First-principles data

crystal & space group & functional & V/N [Å³ per atom] \\
\hline
Ba2Ca3Bi2O2 & P-4m2 & WC & 28.0 \\
orthorhombic ordered BaPdTe₀.₇₅Se₀.₂₅ & Imm2 & PET-OMat-S (machine-learned potential) & 29.1 \\